Simulation summary

Compound; Space group; Case; lab value; Method; Remark; Average electron effective mass [mₑ]
orthorhombic Al4PAs3; No. 25; -; -; LDA; -; 0.30
trigonal PbCdSeTe; No. 156; -; -; r²SCAN; doubtful; 0.36
trigonal Cd2SeTe; No. 156; biaxially strained by +1.5% in the (0001) plane; -; PBEsol; doubtful: the gap is so narrow that the bands may be inverted; 0.04
orthorhombic Hf2PbSrSe6; No. 38; -; -; PBE; -; 0.40
monoclinic Al3GaSc2N6; No. 8; biaxially strained by -1% in the (100) plane; -; PBE; doubtful; 0.34
Mo2S3Te; -; sheet, -3% biaxial strain in its plane; -; PBEsol; doubtful; 0.81
orthorhombic SnTi2Ba3O9; No. 38; uniaxial ε_[001] = +2.4%, ε⊥ = 0; -; PBE; -; 2.81
orthorhombic Al4P3As; No. 38; -; -; PBEsol; -; 0.30
trigonal Ba2SrF6; No. 164; -; -; PBEsol; -; 0.49
rhombohedral ZrAl2PbO6; No. 155; -; -; PBE; -; 1.33
K2NiF4-type dicalcium silicate; -; +2% biaxial (110) strain at constant perpendicular cell length; -; LDA; -; 0.63
rhombohedral Al4As3Sb; No. 160; at 8 GPa; -; PBEsol; -; 0.30
monoclinic W4S5Se3; No. 6; biaxially strained by +1% in the (001) plane; -; LDA; -; 0.48
hexagonal Nb3Al3N8; No. 174; -; -; r²SCAN; -; 0.84
rhombohedral AlGa2InS6; No. 146; -; -; PBE; -; 0.09
Li2VNbO6; R3; on the lattice of Li2TaNbO6; -; PBEsol; doubtful; 1.91
orthorhombic Pb3SO6; No. 63; -; -; r²SCAN+rVV10; -; 0.75
orthorhombic tridymite (SiO2); C2221; -; SiO2 (amorphous): electron mass = 0.5 m_e (film, tunnelling effective mass, thermally grown thin oxide, Fowler-Nordheim tunnelling); PBE; -; 0.55
monoclinic Mg2GeSiN4; No. 7; -; -; GLLB-SC; -; 0.33
Al3Se2S; -; sheet; -; r²SCAN; doubtful; 0.52
rhombohedral ScAuO2; No. 166; -; -; PBE; -; 0.62
monoclinic SnGe2Si3N8; No. 6; biaxially strained by +3.6% in the (001) plane; -; PBEsol; -; 0.32
monoclinic W4Se5Te3; No. 8; sheared by +5.4% between the [100] and [010] axes; -; PBE; doubtful; 0.44
monoclinic Al3Y3In2N8; No. 8; -; -; PBE; -; 0.25
hexagonal Al2InN3; No. 186; -; -; PBE; -; 0.22
trigonal AlGa2N3; No. 156; at 8 GPa; -; PBEsol; -; 0.24
cubic zirconium oxysulfide; -; biaxially strained by +1.5% in the (001) plane; -; PW91; -; 0.96
orthorhombic Zn2MgO3; No. 44; -; -; vdW-DF-cx; -; 0.23
hexagonal ZnK6Te4; No. 186; biaxially strained by +2% in the (0001) plane; -; GLLB-SC; -; 0.39
orthorhombic AlFeBi2O6; No. 25; +2% biaxial (001) strain at constant perpendicular cell length; -; r²SCAN+rVV10; "not the ground state; doubtful"; 3.07
cubic barium zirconate; No. 221; uniaxial ε_[111] = +2.4%, ε⊥ = 0; -; GLLB-SC; -; 0.59
rhombohedral ScSbSe2Te; No. 160; -; -; LDA; -; 1.05